Formula  Symmetry  Case  Functional  Remark  Surface energy γ [J m⁻²]
cubic Ba4Sr5B6N12(321) slab  P-43m  -  r²SCAN  -  0.87
cubic Cd2Sb2O7(110) slab  Fd-3m  -  r²SCAN  -  1.65
orthorhombic YZrPd2(001) slab  Amm2  -  r²SCAN  -  1.27
tetragonal Zr14NbAg2Hg2Sn(310) slab  P42/m  -  r2SCAN+rVV10  -  2.12
cubic Tl2Ge2O7(211) slab  Fd-3m  -  r²SCAN  may be polar  1.33
Li3DyAs2  P-3m1  (01-11) surface  r²SCAN  -  0.68
tetragonal ordered Hf0.5Ti0.5Pd(213) slab  I4/mmm  -  r²SCAN  -  1.82
orthorhombic ordered Ba1.5Sr0.5Ge(011) slab  Pmc21  -  r²SCAN  may be polar  0.58